DFT results

At the r2SCAN molecular dynamics level, one impact of a neutral 50 eV Ar atom on α-quartz SiO2(0001), 9.7 geminal silanols/nm², after OH → F exchange of 9.7 per nm² (0° incidence, line of flight 1.19 Å from F located 1.3 Å above the top and 1.39 Å from Si located at the top, surface temperature 0 K, depths relative to the host's highest atom, below positive) (remark: one trajectory, not a mean) shows an E_k(slab) after 0.8 fs of 0.00 eV, an E_k(slab) after 5 fs of 0.00 eV, an E_k(slab) after 9.2 fs of 0.02 eV, an E_k(slab) after 13.5 fs of 0.75 eV, an E_k(slab) after 18.2 fs of 6.34 eV and an E_k(slab) after 23.2 fs of 10.91 eV.